Computed values

Calculations on the In–Pt pair (neutral atoms, isolated) (lowest state found, head-on (180° c.m. scattering), c.m. energies) with scalar-relativistic ωB97M-V (remark: not checked against measurements; lacks spin-orbit coupling, which matters here) yield a distance of closest approach at 1 eV of 1.947 Å, a distance of closest approach at 3 eV of 1.875 Å, a distance of closest approach at 10 eV of 1.722 Å, a distance of closest approach at 30 eV of 1.520 Å, a distance of closest approach at 100 eV of 1.255 Å and a distance of closest approach at 300 eV of 1.003 Å.